Computed values

Calculations on the oxygen recoil atom in SiO2 (α-quartz type, PKA coordinated by 2 Si, 180-atom supercell, 0 K, recoil direction [1 -0.75 -0.25 0.2], 66° from the direction to a bonded neighbor, impact parameter 1.4 Å with the O atom 3.0 Å ahead) with r²SCAN molecular dynamics (remark: not checked against measurements) yield a stored defect energy after relaxation (17.2 eV PKA) of 7.56 eV.

Calculations on a recoiling C atom in C in Fd-3m (bonded to 4 C, 184-atom cell at 0 K, kicked along [0.69 1 -0.38], 54° from pointing at a bonded neighbour, on a line that passes 0.8 Å from the C atom 4.3 Å ahead) with r²SCAN molecular dynamics (remark: not checked against measurements; run without spin, though a magnetic state lies lower) yield a stored defect energy after relaxation (46.9 eV PKA) of 19.00 eV.